Simulation summary

GGA-PBE run on tetragonal ordered In0.5Sc0.25Al0.25N (space group I-42m) (remark: doubtful) finished: harmonic average of the effective mass of holes over crystal directions = 1.130 m₀
RPBE run on trigonal ordered CuIn0.5Al0.5O2 (space group P-3m1) finished: G_Hill = 40.96 GPa, isotropic Young's modulus in the Voigt–Reuss–Hill (VRH) scheme = 111.0 GPa, c11 = 177.8 GPa, c12 = 73.49 GPa, c13 = 83.02 GPa
GGA-PBE run on tetragonal Sn2FeNbO6 (space group P4/mmm) (remark: not the ground state) finished: total magnetic moment per atom = 0.4 μB/atom
WC run on ordered FeS0.5Te0.5, two-dimensional crystal, +4.8% uniaxial strain in its plane, at right angles to a shortest lattice vector, other dimensions held finished: density of states within about 0.2 eV of the Fermi energy = 0.681 states/eV per atom
GGA-PBEsol run on tetragonal TiTaNbN3 (space group I4mm) finished: ρ × λ parallel to the c axis = 6.205 10⁻¹⁶ Ω m²
GGA-PBE run on Nb2CO2, two-dimensional crystal finished: electron work function = 5.7 eV
SevenNet-0 (machine-learned potential) run on rhombohedral sodium indate (space group R-3m), +0.8% biaxial strain in the (0001) plane finished: volume per atom = 13 Å³ per atom
LDA run on hexagonal titanium aluminide (space group P-6m2), -3% biaxial strain in the (0001) plane, other dimensions held (remark: without LO-TO splitting) finished: top zone-centre optical mode = 372 1/cm